Simulation summary

rhombohedral I$_2$KTl (space group R$\bar{3}$m), at 4 gigapascals by DFT-r2SCAN -> reciprocal of the direction-averaged inverse hole effective mass 0.661 mₑ
monoclinic S$_2$Se$_3$TeW$_3$ (space group Cm), +6.75% shear deformation between [100] and [010] by rev-vdW-DF2 -> reciprocal of the direction-averaged inverse hole effective mass 0.869 mₑ, median optical excitation energy 3.825 eV, strain-induced change in total energy 22.43 meV/atom, shearing stress 5.154 GPa